Relaxed structures from a DFT study of interstitial H at the perfect screw dislocation in BN (F-43m)

They can include metastable forms and reference structures, such as a clean host or a free molecule. Learned potentials proposed many of the starting structures, and made any amorphous part.

The defect in the dipole's cell (B288HN288, net moment 1 μB), relaxed in r2SCAN:
577
Lattice="13.5706 -12.5353 1.2763 13.1723 12.5353 -1.2763 0 0 10.2107" pbc="T T T"
B 9.37 6.504 -0.504
N 9.369 8.052 -0.499
N 10.877 3.886 -0.354
N 19.725 3.973 -0.368
B 18.249 6.567 -0.378
B 10.85 8.576 -0.392
B 12.35 4.419 -0.306
B 16.774 4.472 -0.269
N 12.343 5.981 -0.343
N 16.774 6.032 -0.317
B 13.815 6.519 -0.31
N 13.812 8.08 -0.303
B 15.281 8.621 -0.286
N 10.853 10.123 -0.34
B 19.698 2.436 -0.24
N 15.312 3.928 -0.235
N 15.269 10.185 -0.227
B 12.312 10.668 -0.245
N 13.876 1.818 -0.126
N 18.271 1.878 -0.134
B 15.327 2.363 -0.145
N 12.478 -0.296 0.05
B 9.51 0.194 0.023
B 13.919 0.249 0.009
B 2.755 0.279 -0.02
B 18.303 0.313 0.024
N 16.875 -0.241 0.071
N 2.726 1.847 0.123
B 16.926 -1.815 0.215
B 7.054 0.391 0.232
B 4.169 2.396 0.22
N 11.047 -2.406 0.267
N 8.156 -0.383 0.264
N 4.164 3.951 0.318
N 19.936 -2.334 0.446
B 5.638 4.476 0.44
N 9.568 -4.486 0.48
B 19.943 -3.901 0.495
B 8.084 -1.854 0.501
N 7.136 1.868 0.488
B 7.127 6.536 0.585
N 8.056 -6.513 0.697
B 21.451 -1.851 0.708
N 21.963 3.933 0.69
B 6.566 -3.886 0.8
N 6.567 -2.325 0.832
B 8.65 2.334 0.783
N 8.64 3.895 0.754
N 10.118 5.972 0.826
N 5.078 -4.409 0.895
N 21.522 -0.368 0.884
B 10.126 4.413 0.857
B 18.981 4.496 0.93
N 18.992 6.045 0.871
B 11.597 6.499 0.901
N 11.596 8.054 0.909
B 22.915 0.19 1.04
N 20.465 1.901 1.037
B 21.872 2.458 0.963
N 13.099 3.902 1.012
N 17.517 3.956 1.014
B 14.564 4.443 1.019
N 14.559 6.006 0.978
B 16.03 6.547 0.967
N 16.028 8.109 0.971
B 13.066 8.593 0.971
N 13.06 10.153 1.027
B 3.556 -1.808 1.066
N 25.87 -0.306 1.14
B 20.437 0.385 1.149
N 11.663 1.794 1.092
B 13.118 2.336 1.1
B 17.519 2.396 1.118
B 14.518 10.698 1.078
N 3.509 -0.236 1.22
B 0.566 0.243 1.216
N 22.953 1.689 1.215
N 16.076 1.846 1.166
N 11.918 -10.759 1.314
N 14.673 -0.269 1.329
B 11.72 0.22 1.282
B 4.932 0.324 1.307
B 16.115 0.276 1.298
B 13.35 -10.212 1.379
B 14.709 -1.838 1.449
N 10.294 -0.323 1.358
N 19.079 -0.211 1.376
N 13.307 -8.641 1.52
B 14.772 -8.098 1.535
N 13.252 -2.38 1.482
B 10.3 -1.882 1.541
N 4.917 1.879 1.497
N 14.762 -6.534 1.576
B 11.795 -6.045 1.639
B 16.236 -5.996 1.602
N 11.792 -4.483 1.614
N 16.229 -4.433 1.587
B 13.263 -3.945 1.556
B 17.705 -3.901 1.628
N 17.689 -2.331 1.56
B 19.165 -1.803 1.599
B 10.314 -8.133 1.73
N 10.309 -6.572 1.732
N 19.21 -6.509 1.743
N 8.835 -2.418 1.722
B 6.371 2.413 1.687
N 20.695 -4.443 1.848
B 8.822 -3.946 1.803
N 6.39 3.947 1.766
B 7.883 4.441 1.938
N 7.881 5.996 1.93
B 7.307 -5.976 2.029
N 7.316 -4.427 2.003
B 22.193 -3.946 2.005
N 22.2 -2.414 2.045
B 9.37 6.503 2.049
B 21.206 4.476 2.057
N 9.37 8.051 2.054
B 4.33 -3.89 2.216
B 23.678 -1.891 2.194
B 5.79 -1.788 2.248
N 9.433 1.777 2.23
N 10.877 3.885 2.199
N 19.725 3.968 2.188
B 12.35 4.419 2.247
N 12.343 5.981 2.21
N 16.772 6.033 2.236
B 13.815 6.519 2.243
B 18.247 6.569 2.175
N 13.812 8.08 2.25
B 10.851 8.573 2.161
N 10.854 10.12 2.213
N 4.318 -2.322 2.277
N 23.689 -0.358 2.306
B 10.896 2.315 2.286
B 19.71 2.425 2.316
N 15.31 3.928 2.318
B 16.771 4.473 2.284
B 15.281 8.621 2.267
N 15.269 10.185 2.326
B 12.313 10.665 2.309
B 25.12 0.202 2.431
N 13.874 1.818 2.426
N 18.265 1.877 2.417
B 15.323 2.362 2.407
N 1.317 -0.271 2.468
N 5.704 -0.202 2.513
B 2.756 0.279 2.533
N 14.108 -10.723 2.626
B 11.14 -10.254 2.649
N 12.478 -0.296 2.602
N 16.871 -0.243 2.623
B 9.511 0.194 2.575
B 13.917 0.248 2.562
B 18.298 0.312 2.575
B 15.548 -10.175 2.691
B 12.503 -1.863 2.737
N 2.727 1.847 2.675
N 15.523 -8.61 2.797
B 12.548 -8.13 2.846
N 14.009 -4.459 2.84
B 15.479 -3.92 2.834
N 11.047 -2.405 2.82
N 15.463 -2.354 2.765
B 16.924 -1.816 2.767
N 8.156 -0.383 2.816
B 7.054 0.391 2.784
B 4.17 2.397 2.772
N 11.073 -8.672 2.892
B 16.987 -8.068 2.859
N 12.539 -6.562 2.884
N 16.982 -6.51 2.897
B 14.015 -6.023 2.858
B 11.048 -3.961 2.907
N 4.164 3.951 2.871
B 18.461 -5.983 2.973
N 9.567 -4.485 3.033
N 18.456 -4.423 2.958
B 19.942 -3.902 3.047
N 19.935 -2.335 2.998
N 7.136 1.868 3.041
B 5.639 4.476 2.993
B 9.56 -6.032 3.074
B 8.084 -1.853 3.053
B 7.127 6.536 3.138
N 8.055 -6.515 3.252
B 21.449 -1.851 3.259
B 8.65 2.335 3.336
N 8.641 3.895 3.307
N 21.954 3.947 3.276
N 5.077 -4.407 3.448
B 6.564 -3.883 3.351
N 6.567 -2.323 3.383
N 21.519 -0.37 3.432
B 10.127 4.413 3.41
N 10.118 5.972 3.379
N 18.989 6.049 3.421
B 18.979 4.497 3.48
N 14.559 6.006 3.531
B 11.597 6.499 3.455
B 16.029 6.547 3.52
N 11.596 8.054 3.463
N 16.027 8.11 3.524
B 13.067 8.592 3.524
B 3.556 -1.808 3.618
B 22.921 0.171 3.559
N 11.663 1.794 3.645
N 20.426 1.883 3.59
N 13.099 3.902 3.565
N 17.513 3.957 3.565
B 14.564 4.443 3.572
N 13.061 10.152 3.58
B 14.518 10.698 3.631
N 25.873 -0.308 3.693
B 20.425 0.382 3.687
N 22.983 1.663 3.693
N 16.071 1.845 3.717
B 13.118 2.336 3.653
B 17.512 2.396 3.666
N 3.509 -0.236 3.773
B 0.569 0.242 3.769
B 11.72 0.221 3.835
B 21.836 2.466 3.774
N 11.933 -10.762 3.867
B 13.358 -10.213 3.93
N 10.294 -0.322 3.91
N 14.672 -0.269 3.882
N 19.072 -0.219 3.927
B 4.932 0.324 3.859
B 16.113 0.276 3.85
N 13.252 -2.38 4.035
B 14.708 -1.838 4.002
N 13.309 -8.641 4.073
B 14.772 -8.098 4.087
N 14.762 -6.533 4.129
N 16.228 -4.433 4.139
B 13.263 -3.944 4.109
N 17.687 -2.333 4.112
B 10.3 -1.88 4.094
B 19.161 -1.804 4.149
N 4.917 1.879 4.05
B 11.793 -6.044 4.192
B 16.236 -5.996 4.154
N 11.792 -4.482 4.167
B 17.705 -3.902 4.181
B 6.371 2.413 4.24
B 10.298 -8.134 4.291
N 10.307 -6.568 4.287
N 19.21 -6.509 4.296
N 8.835 -2.415 4.274
N 6.39 3.947 4.318
N 20.696 -4.443 4.401
B 8.822 -3.942 4.355
B 7.883 4.442 4.49
N 7.881 5.996 4.483
B 7.304 -5.964 4.577
N 7.314 -4.42 4.553
B 22.193 -3.947 4.557
N 22.201 -2.415 4.597
B 21.211 4.529 4.579
B 9.37 6.504 4.602
N 9.37 8.052 4.607
B 23.679 -1.895 4.744
N 19.719 3.978 4.734
B 18.248 6.57 4.727
B 10.85 8.575 4.715
B 4.33 -3.889 4.769
N 4.318 -2.321 4.83
B 5.79 -1.788 4.801
N 9.433 1.777 4.783
B 10.896 2.316 4.839
B 19.676 2.423 4.849
N 10.877 3.886 4.752
B 12.35 4.419 4.8
B 16.771 4.473 4.836
N 12.343 5.981 4.763
N 16.772 6.033 4.789
B 13.815 6.519 4.796
N 13.812 8.08 4.803
B 15.281 8.621 4.82
N 10.852 10.124 4.768
N 23.692 -0.358 4.852
N 15.31 3.928 4.871
N 15.269 10.185 4.879
B 12.312 10.666 4.862
N 1.318 -0.271 5.022
B 25.124 0.2 4.981
N 13.874 1.818 4.98
N 18.249 1.877 4.97
B 15.323 2.363 4.961
N 5.704 -0.202 5.066
B 9.511 0.195 5.128
B 13.918 0.249 5.115
B 2.756 0.279 5.086
B 18.297 0.313 5.126
N 14.112 -10.723 5.179
B 11.156 -10.26 5.181
B 15.551 -10.175 5.244
N 12.478 -0.295 5.155
N 16.871 -0.243 5.177
N 2.727 1.847 5.229
N 15.524 -8.609 5.349
N 15.463 -2.354 5.318
B 12.504 -1.862 5.29
B 16.924 -1.816 5.32
B 7.054 0.392 5.337
B 4.17 2.397 5.325
N 11.074 -8.671 5.443
B 12.55 -8.129 5.395
B 16.988 -8.068 5.412
N 12.54 -6.56 5.436
B 14.016 -6.022 5.41
N 14.009 -4.458 5.392
B 15.48 -3.92 5.387
N 11.048 -2.403 5.372
N 8.156 -0.382 5.369
N 4.165 3.952 5.424
N 16.983 -6.509 5.45
B 18.462 -5.982 5.526
N 18.456 -4.422 5.51
B 11.049 -3.958 5.459
B 5.639 4.477 5.546
B 9.56 -6.02 5.623
N 9.569 -4.477 5.585
B 19.943 -3.901 5.6
N 19.937 -2.334 5.551
B 8.084 -1.852 5.606
N 7.136 1.868 5.593
B 21.856 2.484 5.652
B 7.127 6.536 5.69
N 8.047 -6.483 5.801
B 21.45 -1.852 5.81
N 21.962 3.994 5.793
B 6.565 -3.882 5.905
N 6.567 -2.322 5.937
B 8.65 2.335 5.889
N 8.641 3.895 5.859
N 10.118 5.972 5.931
N 5.077 -4.406 6.001
N 21.527 -0.367 5.979
B 10.127 4.413 5.962
B 18.982 4.498 6.024
N 18.991 6.05 5.975
B 11.597 6.5 6.008
N 11.595 8.056 6.015
B 22.931 0.152 6.088
N 20.46 1.906 6.112
N 13.099 3.902 6.118
N 17.515 3.957 6.118
B 14.564 4.443 6.125
N 14.559 6.006 6.084
B 16.03 6.547 6.073
N 16.028 8.11 6.077
B 13.066 8.593 6.077
N 13.06 10.153 6.133
B 3.557 -1.808 6.171
N 25.87 -0.307 6.246
B 20.439 0.398 6.226
N 11.664 1.794 6.198
B 13.118 2.336 6.206
B 17.515 2.397 6.22
B 14.517 10.698 6.184
N 3.509 -0.236 6.326
B 0.568 0.243 6.322
N 22.957 1.691 6.272
N 16.074 1.846 6.274
N 11.935 -10.758 6.416
N 14.674 -0.269 6.435
B 11.721 0.221 6.388
B 4.932 0.324 6.412
B 16.115 0.277 6.404
B 13.363 -10.211 6.48
N 10.294 -0.322 6.463
N 19.084 -0.209 6.477
N 13.312 -8.639 6.624
B 14.775 -8.096 6.639
N 13.253 -2.379 6.588
B 10.3 -1.88 6.647
B 14.71 -1.837 6.555
N 4.917 1.879 6.603
N 14.764 -6.532 6.681
B 11.797 -6.038 6.743
B 16.237 -5.995 6.707
N 11.794 -4.479 6.719
N 16.23 -4.432 6.692
B 13.265 -3.943 6.662
B 17.706 -3.9 6.733
N 17.69 -2.33 6.665
B 19.167 -1.8 6.702
B 10.311 -8.113 6.83
N 10.313 -6.558 6.836
N 19.21 -6.508 6.848
N 8.835 -2.414 6.828
B 6.371 2.413 6.793
B 8.822 -3.941 6.909
N 6.39 3.947 6.871
N 20.696 -4.443 6.954
B 7.883 4.442 7.043
N 7.881 5.996 7.036
B 7.306 -5.964 7.131
N 7.314 -4.419 7.111
B 22.194 -3.946 7.11
N 22.2 -2.412 7.15
B 21.217 4.486 7.119
B 9.37 6.504 7.155
N 9.369 8.053 7.16
B 4.331 -3.89 7.322
B 23.675 -1.885 7.301
H 22.712 1.71 7.262
N 9.433 1.777 7.336
N 10.877 3.886 7.304
N 19.731 3.973 7.282
N 12.343 5.981 7.315
N 16.773 6.033 7.342
B 13.815 6.519 7.348
B 18.249 6.569 7.279
B 10.85 8.577 7.267
N 10.851 10.128 7.319
N 4.318 -2.321 7.383
B 5.79 -1.788 7.355
N 23.681 -0.339 7.41
B 10.896 2.316 7.392
B 19.719 2.437 7.387
N 15.311 3.929 7.424
B 12.35 4.419 7.353
B 16.773 4.473 7.388
N 13.812 8.08 7.355
B 15.281 8.621 7.372
N 15.269 10.185 7.432
B 12.311 10.669 7.414
B 25.117 0.204 7.536
N 13.875 1.818 7.533
N 18.276 1.88 7.519
B 15.325 2.363 7.514
N 1.316 -0.271 7.574
N 5.705 -0.202 7.619
B 2.755 0.279 7.639
N 14.109 -10.723 7.733
B 11.188 -10.245 7.715
N 12.479 -0.296 7.708
N 16.877 -0.24 7.729
B 9.511 0.195 7.681
B 13.919 0.249 7.668
B 18.306 0.317 7.676
B 15.55 -10.175 7.798
B 12.504 -1.862 7.842
N 2.726 1.847 7.782
N 15.524 -8.609 7.902
B 12.555 -8.125 7.946
N 14.01 -4.457 7.945
B 15.481 -3.919 7.939
N 11.048 -2.404 7.925
N 15.465 -2.352 7.871
B 16.927 -1.814 7.872
N 8.156 -0.382 7.922
B 7.054 0.392 7.89
B 4.169 2.396 7.878
N 11.079 -8.669 7.987
B 16.988 -8.068 7.965
N 12.542 -6.559 7.988
N 16.983 -6.509 8.003
B 14.018 -6.021 7.962
B 11.049 -3.959 8.011
N 4.164 3.951 7.976
B 18.462 -5.982 8.079
N 9.568 -4.481 8.138
N 18.457 -4.421 8.063
N 19.937 -2.333 8.104
N 7.135 1.868 8.146
B 5.639 4.477 8.098
B 9.561 -6.026 8.175
B 19.943 -3.901 8.153
B 8.084 -1.853 8.159
B 7.127 6.536 8.243
N 21.962 3.939 8.343
N 8.055 -6.506 8.355
B 21.45 -1.853 8.364
B 8.65 2.335 8.441
N 8.64 3.895 8.412
B 6.566 -3.883 8.458
N 6.567 -2.323 8.491
N 21.522 -0.368 8.54
B 10.126 4.413 8.515
N 10.118 5.972 8.484
N 18.993 6.045 8.526
N 5.078 -4.407 8.554
B 21.84 2.488 8.643
B 18.984 4.496 8.578
N 14.56 6.006 8.637
B 11.597 6.5 8.559
B 16.03 6.547 8.625
N 11.595 8.056 8.567
N 16.028 8.109 8.629
B 13.066 8.594 8.629
B 3.556 -1.808 8.724
B 22.913 0.174 8.704
N 20.46 1.906 8.697
N 13.1 3.902 8.671
N 17.519 3.956 8.669
B 14.565 4.443 8.677
N 13.06 10.154 8.684
B 14.517 10.699 8.736
N 25.868 -0.305 8.798
B 20.436 0.385 8.805
N 22.934 1.7 8.843
N 11.664 1.794 8.751
N 16.08 1.846 8.824
B 13.118 2.336 8.759
B 17.525 2.397 8.77
N 3.508 -0.237 8.879
B 0.565 0.244 8.875
B 11.721 0.221 8.94
N 11.919 -10.757 8.967
B 13.355 -10.211 9.037
N 10.294 -0.323 9.016
N 14.675 -0.268 8.987
N 19.082 -0.21 9.033
B 4.932 0.324 8.965
B 16.118 0.277 8.956
N 13.253 -2.38 9.14
B 14.71 -1.837 9.107
N 13.309 -8.64 9.177
B 14.774 -8.097 9.192
N 14.763 -6.533 9.234
N 16.23 -4.432 9.245
B 13.264 -3.944 9.214
N 17.69 -2.33 9.218
B 10.3 -1.881 9.2
N 4.917 1.879 9.156
B 11.797 -6.043 9.296
B 16.236 -5.995 9.26
N 11.793 -4.482 9.272
B 17.706 -3.901 9.286
B 19.166 -1.803 9.257
B 6.371 2.413 9.345
B 10.318 -8.131 9.381
N 10.31 -6.571 9.387
N 19.21 -6.508 9.401
N 8.835 -2.417 9.381
N 6.39 3.947 9.424
N 20.696 -4.443 9.506
B 8.822 -3.945 9.461
B 7.883 4.442 9.596
N 7.881 5.996 9.588
B 7.308 -5.974 9.681
N 7.316 -4.425 9.662
B 22.194 -3.945 9.663
N 22.2 -2.412 9.703
B 21.2 4.493 9.698
B 4.331 -3.89 9.874
N 4.318 -2.322 9.936
B 23.675 -1.884 9.855
B 5.79 -1.789 9.907
N 9.433 1.777 9.888
B 10.896 2.315 9.944
N 23.682 -0.342 9.97
N 1.316 -0.27 10.126
B 25.115 0.208 10.092
N 5.705 -0.203 10.171
N 14.105 -10.722 10.285
B 11.146 -10.245 10.302
B 15.547 -10.175 10.35
N 15.464 -2.353 10.423
B 12.504 -1.863 10.395
N 11.076 -8.671 10.546
N 15.523 -8.609 10.455
B 12.553 -8.128 10.501
B 16.987 -8.068 10.517
N 12.541 -6.561 10.542
B 14.016 -6.022 10.515
N 14.009 -4.458 10.498
B 15.48 -3.919 10.492
N 16.982 -6.51 10.556
B 18.461 -5.982 10.632
N 18.456 -4.422 10.616
B 11.049 -3.962 10.564
B 9.562 -6.032 10.729
